First-principles data

## Al2Cu3Pd4 (space group P-3m1)
r2SCAN results
interband ε2 (3 eV): 6.9
interband ε2 (5 eV): 6.1